DFT results

Crystal, Space group, Case, Functional, Remark, low-frequency dielectric constant, expt.
ordered CsNa0.75Li0.25Se, I-42m, -, GGA-PBEsol, -, 10, -
2H-silver aluminate, -, -, r²SCAN, -, 10, -
SrO2, Cmcm, -1% uniaxial strain along [100], r²SCAN+D4, -, 6, -
AlBe2CuS4, I-42m, -, r²SCAN, -, 8, -
γ-Ge3N4, Fd-3m, +1.5% uniaxial strain along [111], r²SCAN, -, 15, Ge3N4 (phase not stated): static permittivity = 6.5 (film)
H2La2STe, P-3m1, -, r²SCAN, -, 15, -
K4Sb2Zn, R-3m, +2% (10-10) biaxial strain, r²SCAN, doubtful, 8, -
AsAuGe, R3m, cell parameters taken from AuSiAs, r²SCAN, -, 13, -